Calculations on CoTaSi (space group Pnma) with DFT-r2SCAN yield a density of 11.38 g/cm³, an energy above competing phases of -119 meV/atom, a cohesive energy of 6.46 eV/atom and a states at Fermi level of 0.22 per eV per atom.
With DFT-r2SCAN, we obtain for CuLaGe3 (space group I4mm) a density of 7.09 g/cm³, an energy above competing phases of 102 meV/atom, a cohesive energy of 4.33 eV/atom and a states at Fermi level of 0.31 per eV per atom.
With r2SCAN+rVV10, we obtain for CsGe7P15 (space group R3m) a density of 3.71 g/cm³, an energy above competing phases of -6 meV/atom and a cohesive energy of 3.69 eV/atom.
With DFT-r2SCAN, we obtain for Sc2BeSe4 (space group Pnma) a density of 4.36 g/cm³, an energy above competing phases of 36 meV/atom and a cohesive energy of 4.78 eV/atom.